PBEsol on HSE06 geometries predicts that interstitial Ir in wurtzite GaN (P63mc) (charge +2, spin 1/2, about Cs symmetry, nucleus: Ga with 4 N at 1.90 to 1.92 Å, 3.49 Å from the atom with the most spin) (remark: this charge is never the stable one) has a ⁶⁹Ga quadrupolar coupling constant C$_{Q}$ of 23.9 MHz and a ∫(ρ↑ − ρ↓) dV over the atom's Voronoi cell of 0.014 electrons.